| Compound | Symmetry | Case | Method | Remark | Result |
|---|---|---|---|---|---|
| Sc2Se3 | R-3c | - | MVS | - | electron effective mass 1.14 electron masses |
| FrOsF6 | R-3m | +2% (10-10) biaxial strain | HSE06 | - | magnetic moment 0.38 μB per atom |
| CaAl2S4 | P-42m | - | MACE-MPA-0 (machine-learned potential) | - | lowest optical phonon at the zone centre (negative if imaginary) 95.07 cm⁻¹ |
| Ta4WMo | P4/mmm | - | PET-MAD-S 1.6 (machine-learned potential) | - | shear modulus (Hill average) 67.33 GPa; Young's modulus (Hill average) 177.8 GPa; elastic constant C11 248.4 GPa; elastic constant C12 124.3 GPa; elastic constant C13 125.9 GPa; elastic constant C33 233.4 GPa |
| CuCrSe2 | R3m | under 15 GPa | HSE12 | doubtful | theoretical band gap 0.81 eV |
| Sc3MgGa2 | P4/mmm | with the lattice vectors of Sc3ZnGa2 | r2SCAN+D3(BJ) | - | density of states within about 0.2 eV of the Fermi level 0.532 states/eV per atom |
| CsRb2KI4 | Cmmm | - | SOGGA11-X | - | theoretical band gap 6.14 eV |
| In3Al4P4As3 | R3m | under 1 GPa | HSE06 | without LO-TO splitting | highest zone-center phonon 464 cm⁻¹ |
| Y2PtAl3 | R-3m | - | HSEsol | - | theoretical band gap 0.00 eV |
| KNa2Au3SbAs | R3m | - | r²SCAN | - | lowest optical phonon at the zone centre (negative if imaginary) 32.10 cm⁻¹ |
| La2Al2S | C2/m | - | r²SCAN | - | density of states within about 0.4 eV of the Fermi level 0.382 states/eV per atom; highest zone-centre vibration of the computed cell 413.8 cm⁻¹ |
| ordered Si1.5Ge0.5C3 | Cm | - | OFR2 | - | volume 10.2 Å³ per atom |
| MoCu2 | Fd-3m | with the lattice vectors of MoNi2 | HSEsol+SOC | - | theoretical band gap 0.00 eV |
| BeZnS2 | R3m | +0.8% (0001) biaxial strain | HSE06 | - | theoretical smallest direct gap 4.487 eV |
| AuAg | Fd-3m | - | LDA | doubtful | density of states within about 0.2 eV of the Fermi level 0.291 states/eV per atom |
| Mg2ZnCd3Se4Te2 | P1 | - | PBEsol | - | transverse speed of sound in a polycrystal 1.784 km/s; elastic Debye temperature 195.8 K |
| BaSrIn4O8 | Pm | - | HSE06 | - | hole mass (harmonic mean over directions) 1.433 m_e; shear modulus (Hill average) 44.71 GPa; Young's modulus (Hill average) 118.3 GPa; highest zone-centre vibration of the computed cell 570.0 cm⁻¹; energy of mixing from BaIn2O4 and SrIn2O4 in the P21/m structure 6.066 meV/atom; Poisson's ratio (Hill average) 0.324 |
| Lu2Se3 | C2/m | - | LDA | - | formation energy -1.81 eV per atom |
| AgTi4 | I4/mmm | - | HISS | - | lowest optical phonon at the zone centre (negative if imaginary) 106.7 cm⁻¹ |
| Ga5AlAs4N2 | P3m1 | - | WC | doubtful: it includes the strain energy of another functional's geometry | formation energy -0.14 eV per atom |
| B2Al2P3Sb | R3m | - | HSE06 | without LO-TO splitting | highest zone-center phonon 784 cm⁻¹ |
| InAu2Al | P4/mmm | - | HSE06 | - | formation energy -0.09 eV per atom |
| C15 ZrCo2 | Fd-3m | uniaxially strained by +1.6% along [001] | PBEsol | - | resistivity from phonons at 300 K (in the basal plane) 44.55 μΩ cm; resistivity from phonons at 300 K (along c) 42.84 μΩ cm; electron-phonon coupling constant λ 0.530; electrons' mean free path at 300 K 2.145 nm |
| Co3Si | P63/mmc | uniaxially strained by +2.4% along [0001] | PBEsol | - | volume 10.2 Å³ per atom |